compound & system & theory & remark & result \\
\hline
reaction Pt(CH3)3(Cp)* → Pt(CH2)(CH3)2(Cp)* + H* on Si-terminated PtSi(011) (axes b < a < c) & - & RPBE//rev-vdW-DF2 & - & energy of the activated complex relative to the reactant in the gas phase 1.46 eV \\
the reaction Ir(MeCp)(cod)* → Ir(cyclo[CCH2CH2CHCHCH2CH2CH])(MeCp)* + H* on Ir(111) precovered with 1.2 (MeCp) per nm² & 1.61 nm² cell, cod: 1,5-cyclooctadiene & rev-vdW-DF2 & this method missed its lab check on clean surfaces' barriers; the barrier may be too high, as the path starts above the reactants' lowest state; any barrier to entering the layer is left out & energy of the activated complex relative to the reactant in the gas phase -0.39 eV \\
splitting of surface-bound N2H4 into 2 surface-bound NH2 fragments on rhodium(111) with a pre-existing chlorine coverage of 6.0 atoms per nm² & surface cell area 1.01 nm² & rev-vdW-DF2 & this method missed its lab check on clean surfaces' barriers; the barrier may be too low, as DFT didn't follow the whole path; any barrier to entering the layer is left out & energy of the activated complex relative to the reactant in the gas phase -0.96 eV \\
the reaction Al(C2H5)3* → Al(C2H5)2* + C2H5* on Al-terminated θ-CuAl2(001) precovered with 2.2 acac per nm² & 1.83 nm² cell, acac: acetylacetonate & RPBE//rev-vdW-DF2 & the layer has a lower arrangement that the search missed; the surface itself rearranges; the layer rearranges into a higher form than its reference, and a lower one may exist; only an estimate, as no saddle converged & energy of the activated complex relative to the reactant in the gas phase 2.15 eV \\
the reaction SiI3N(C(CH3)(NCH3))(CH3)* → Me-amd* + SiI3* on Si-terminated MnP-type RhSi(011) (axes b < a < c) & Me-amd: N,N'-dimethylacetamidinate & RPBE//rev-vdW-DF2 & only an estimate, as no saddle converged; a reactant or product has no intact minimum; further bonds break past the saddle & energy of the activated complex relative to the reactant in the gas phase 1.20 eV \\
dissociation of adsorbed Si2H6 into adsorbed SiH3SiH2 and H on O-precovered Mo(110) (10.7 O atoms per nm²) & surface cell area 1.12 nm² & r²SCAN+rVV10//rev-vdW-DF2 & the same calculation in rev-vdW-DF2 missed its lab check on clean surfaces' barriers; the layer has a lower arrangement that the search missed; the barrier may be too low, as DFT didn't follow the whole path; any barrier to entering the layer is left out & energy of the activated complex relative to the reactant in the gas phase -0.71 eV \\
the reaction Mo(N(CH3)2)4* → Mo(N(CH3)2)3* + N(CH3)2* on Si-terminated tetragonal MoSi2(112) precovered with 15.7 Si per nm² & 1.65 nm² cell & RPBE//rev-vdW-DF2 & the barrier may be too high, as the path starts above the reactants' lowest state; the search may have missed a lower arrangement of the layer; the layer is metastable & energy of the activated complex relative to the reactant in the gas phase 0.26 eV \\
reaction Ni(acac)2* → Ni(CH3C(O)CHC(CH2)O)(acac)* + H* on Ni/Si-terminated NiSi(111) precovered with 2.6 Si per nm² & 1.54 nm² cell, acac: acetylacetonate & RPBE//rev-vdW-DF2 & - & energy of the activated complex relative to the reactant in the gas phase 1.99 eV \\
splitting of surface-bound HCOOH into surface-bound HCOO and H on the ruthenium (0001) surface already carrying 1.9 ethylcyclopentadienyl ligands per square nanometer & surface cell area 1.59 nm² & rev-vdW-DF2 & this method missed its lab check on clean surfaces' barriers; any barrier to entering the layer is left out & energy of the activated complex relative to the reactant in the gas phase -0.61 eV \\
elementary step Ni(CO)4* → Ni(CO)3* + CO* over the Al/Ni termination of NiAl(110) after deposition of 12.8 Al atoms per nm² & surface cell area 0.94 nm² & optB88-vdW//rev-vdW-DF2 & the same calculation in rev-vdW-DF2 missed its lab check on clean surfaces' barriers; the saddle has no imaginary mode on a rigid slab; the surface itself rearranges & energy of the activated complex relative to the reactant in the gas phase -0.44 eV \\
AlHI2* → AlHI* + I* on Al/Ir-terminated IrAl(110) & - & rev-vdW-DF2 & this method missed its lab check; the barrier may be too low, as DFT didn't follow the whole path & energy of the activated complex relative to the reactant in the gas phase -3.05 eV \\
cleavage of oxygen from surface-bound CO2, with CO and O both staying adsorbed, on NiSi2(111) terminated by silicon & - & RPBE//rev-vdW-DF2 & - & energy of the activated complex relative to the reactant in the gas phase 1.03 eV \\
conversion of surface-bound SiI3OC(CH3)(CHC(CH3)(O)) to surface-bound SiI2OC(CH3)(CHC(CH3)(O)) plus one I adatom on the silicon-terminated (011) face of IrSi (b the shortest axis, c the longest) & - & rev-vdW-DF2 & this method missed its lab check; the barrier may be too low, as DFT didn't follow the whole path & energy of the activated complex relative to the reactant in the gas phase -2.19 eV \\
dissociation of adsorbed SiH3CH2CHCH2 into adsorbed CH2CHCH2 and SiH3 on the Si-terminated CoSi2(111) surface & - & RPBE//rev-vdW-DF2 & - & energy of the activated complex relative to the reactant in the gas phase 1.66 eV \\
AlFI2* → AlI2* + F* on Al/Co-terminated CoAl(110) & - & r²SCAN+rVV10//rev-vdW-DF2 & the same calculation in rev-vdW-DF2 missed its lab check; the energy of spin polarization is rev-vdW-DF2's; the barrier may be too low, as DFT didn't follow the whole path; the slab's lower magnetic state isn't used & energy of the activated complex relative to the reactant in the gas phase -1.85 eV \\
the reaction SiH3I* → SiH2I* + H* on Si-terminated tetragonal WSi2(112) & - & RPBE//rev-vdW-DF2 & DFT didn't follow the whole path & energy of the activated complex relative to the reactant in the gas phase 0.45 eV \\
the reaction CH3Cl* → CH3* + Cl* on Si-terminated NbSi2(10-12) & - & RPBE//rev-vdW-DF2 & - & energy of the activated complex relative to the reactant in the gas phase 0.86 eV \\
the reaction TiCpCl3* → Ti(cyclo[CCHCHCHCH])Cl3* + H* on Si-terminated C54-TiSi2(111) precovered with 8.8 Cl per nm² & 1.36 nm² cell & optB88-vdW//rev-vdW-DF2 & the same calculation in rev-vdW-DF2 missed its lab check on clean surfaces' barriers; the barrier may be too high, as the path starts above the reactants' lowest state; the surface itself rearranges; counts from the reactant's rearranged layer; the top may be too high, as its layer is in a higher form than the reactant's; the search may have missed a lower arrangement of the layer; may include a further rebuilding of the surface & energy of the activated complex relative to the reactant in the gas phase 1.78 eV; change in transition-state energy from the clean surface, with both energies relative to the gas 1.45 eV \\
surface reaction SiI3N(C(CH3)(NCH(CH3)2))(CH(CH3)2)(ads) → SiI2N(C(CH3)(NCH(CH3)2))(CH(CH3)2)(ads) + I(ads) on CoSi(100) with Co/Si termination & - & RPBE//rev-vdW-DF2 & only an estimate, as no saddle converged & energy of the activated complex relative to the reactant in the gas phase -0.06 eV \\
dissociation of adsorbed SiCl3OH into adsorbed SiCl3 and OH on the Si-terminated Mo5Si3(110) surface & - & RPBE//rev-vdW-DF2 & the saddle is mainly another motion than the bond's breaking & energy of the activated complex relative to the reactant in the gas phase 1.01 eV \\